First-principles data

Ti8Al4CN3 (space group P-3m1), substitutional O on the N site (site 2 of 2), 11.1% O by optB88-vdW -> DOS within ~0.4 eV of E_F 0.459 states/eV per atom
BaIrRhSi2 (space group I-4m2) by BEEF-vdW -> DOS within ~0.2 eV of E_F 0.258 states/eV per atom
MnNiZn6 (space group P4/mmm) by DFT (PBEsol) -> cell volume per atom 12.7 Å³ per atom
cobalt dioxide, nanosheet by DFT (PBEsol) -> work function φ 7.55 eV
Pd2Au3In3 (space group P31m) by r2SCAN+SOC -> DOS within ~0.4 eV of E_F 0.235 states/eV per atom
CdHg2ZnS4 (space group P3m1), (11-20)-oriented surface, 4.0 Å film by DFT (PBEsol) -> conduction band minimum below the vacuum level 3.96 eV
Pb3Sn2S3Se2 (space group Cm), substitutional I on the Se site (next to 6 Pb), 1 in 6 by DFT (PBEsol) -> theoretical energy gap between occupied and unoccupied states 0.000 eV
Sc4Pt3Ga (space group R-3m), (11-20)-oriented surface, 11.6 Å film by TASK -> work function φ 3.25 eV
HfAuAg (space group P4/nmm) by r2SCAN meta-GGA -> cell volume per atom 18.7 Å³ per atom
Mg3SSe2 (space group Immm), (100)-oriented surface, 5.7 Å film by DFT (PBEsol) -> conduction band minimum below the vacuum level 4.29 eV
RbLi2AcBi2 (space group P-3m1), (11-20)-oriented surface, 9.8 Å film by HSE06 hybrid DFT -> ionization potential (IP) 3.57 eV
anti-K2NiF4-type K4OBr2, (100)-oriented surface, 10.2 Å film by HSE06 hybrid DFT -> theoretical lowest direct bandgap 2.179 eV
In5Cl3I2 (space group C2/m), (010)-oriented surface, 7.2 Å film by r2SCAN meta-GGA (remark: doubtful: the cell's symmetry or starting geometry may have kept it from a lower structure) -> surface energy per unit area 0.12 J/m²
Y6Si2AsTe3 (space group P-1), neutral Te vacancy defect (site 2 of 2), 36-atom cell, from the pure elements by SevenNet-0 (machine-learned potential) -> formation energy 3.60 eV
Ag3Zn3In (space group P63/m), (0001)-oriented surface, 4.6 Å film by DFT (PBEsol) -> work function φ 4.39 eV
ZnBiInS4 (space group Imma) by r2SCAN meta-GGA -> lattice parameter a 7.667 Å, b-axis lattice constant 7.771 Å, lattice parameter c 10.94 Å